DFT results

crystal, symmetry, theory, result
SnAsSe₄, C2/m, r2SCAN+rVV10, Sn 5s partial density of states at the Fermi level per eV per Sn atom 0.017; Sn 5p partial density of states at the Fermi level per eV per Sn atom 0.015; As 4s partial density of states at the Fermi level per eV per As atom 0.37; As 4p partial density of states at the Fermi level per eV per As atom 0.033; Se 4p partial density of states at the Fermi level per eV per Se atom 0.47
Fr2CdSn, Cmcm, DFT-r2SCAN, electron occupation of the 4d subshell per cadmium atom 10; centre of gravity of the occupied Cd 4d states with respect to the top of the valence band -8.89 eV; electron occupation of the 5s subshell per tin atom 1.8; centre of gravity of the occupied Sn 5s states with respect to the top of the valence band -6.30 eV; electron occupation of the 5p subshell per tin atom 3.9; centre of gravity of the occupied Sn 5p states with respect to the top of the valence band -1.03 eV